First-principles data

Sc<sub>3</sub>Ru<sub>2</sub>Ni (P4/mmm); LDA; density of states within about 0.4 eV of the Fermi level: 0.567 states/eV per atom
In<sub>5</sub>Ga<sub>2</sub>As<sub>3</sub>P<sub>4</sub> (R3m); PET-MAD-S 1.6 (machine-learned potential) (remark: without LO-TO splitting); top optical phonon: 351 cm-1
Zn<sub>2</sub>Ge<sub>2</sub>P<sub>3</sub>Sb (C2); r2SCAN+SOC; energy of formation: -0.2 eV/atom
La<sub>2</sub>Zn<sub>3</sub>Ge (Pmm2); PBEsol; energy of formation: -0.5 eV/atom